DFT results

- low-cristobalite SiO2(101) (single-silanol coverage: 4.9 nm⁻²), band of the bend of CH bonded to two C and Hf (mixed with the C-C stretch of CH bonded to two C and Hf; the highest in wavenumber of 5 such; 2 modes per cell) at the reacting site after the step O-Hf(C5H5)(NMe2)(OH)* + H2O → O-Hf(C5H5)(OH)2* + HNMe2 (earlier: HfCp(NMe2)3 binds at O-H and loses NMe2 as HNMe2, then H2O replaces the grafted group's NMe2 with OH, releasing HNMe2), lateral cell size 1.6 nm²: PBEsol (remark: such values missed their lab check in r2SCAN+rVV10; the product may have lower forms) intensity-weighted band centre (harmonic) 1425 cm⁻¹
- Ru(0001) covered by a quarter monolayer of hcp-hollow O in a (2×2) structure, band of the bend of CH bonded to two C and Pt (mixed with the C-C stretch of CH bonded to two C and Pt; rock of CH3 bonded to C; the 4th highest in wavenumber of 7 such; one mode per cell) at the reacting site after the step Pt(MeCp)Me3 → Pt(MeCp)Me2* + Me*, lateral cell size 1.0 nm²: r2SCAN+rVV10 (remark: such values missed their lab check in r2SCAN+rVV10; the product may have lower forms) harm. freq. 1009 cm⁻¹
- pristine Mo(110) slab, band of the rock of CH3 bonded to C (mixed with the wag of CH2 bonded to C and three Mo; C-C stretch of CH3 bonded to C; the higher in wavenumber of 2 such; one mode per cell) at the reacting site before the step Et* + H* → C2H6 (earlier: C2H6 dissociates at a bond to H), lateral cell size 1.1 nm²: r2SCAN+rVV10 (remark: such values missed their lab check in r2SCAN+rVV10) harm. freq. 1045 cm⁻¹, harmonic frequency ω of the deuterated analog (D for H) 766 cm⁻¹
- hydroxylated monoclinic HfO2(-111), with 2.3 terminal OH and 2.3 bridging OH per nm², band of the symmetric C-H stretch of CH3 bonded to In (2 modes per cell) at the reacting site after the step O-H* + InMe3 → O-InMe2* + CH4, 1.3 nm² cell: PBEsol (remark: such values missed their lab check in r2SCAN+rVV10; another conformer than in r2SCAN+rVV10; noisy force constants; the product may have lower forms) intensity-weighted band centre (harmonic) 2957 cm⁻¹